Simulation summary

GGA-PBEsol run on (010)-oriented ScNb2VB4 surface (Amm2), d_slab = 8.3 Å (remark: doubtful: it includes the strain energy of another functional's geometry) finished: surface formation energy = 3.41 J m-2
RPBE+D3 run on Ge2SiP3 (Cm) (remark: doubtful: it includes the strain energy of another functional's geometry) finished: formation energy per atom = -0.05 eV atom⁻¹
vdW-DF-cx run on LaSi2TaO8 (I-4m2), neutral silicon vacancy defect (site 2 of 2), 48-atom supercell, elemental reference states (remark: doubtful: it includes the strain energy of another functional's geometry) finished: defect formation energy = 8.06 eV
DFT-LDA run on Hg4SeTe3 (R3m), neutral Te vacancy (site 3 of 3), 32-atom cell, from the pure elements finished: defect formation energy = 2.78 eV
GGA-PBEsol run on Sc2InAlO6 (R3), neutral Sc interstitial, 40-atom cell, from the pure elements finished: defect formation energy = 1.75 eV
GGA-PBEsol run on (11-20)-oriented hexagonal MoP surface, d_slab = 8.0 Å finished: workfunction = 4.57 eV
GGA-PBE run on (11-20)-oriented Si2CGe surface (P3m1), d_slab = 5.2 Å finished: density of electronic states g(E) within roughly 0.2 eV on either side of the Fermi level = 0.491 states/eV per atom
PBE+D3(BJ) run on CdI2-type SnSe2, free-standing 2D crystal, 2 monolayers finished: ionization energy = 5.93 eV